r2SCAN predicts that AsOsZr(10-10) (P-62m) (17.0-Å-thick slab) has an E_surf of 2.10 J/m^2.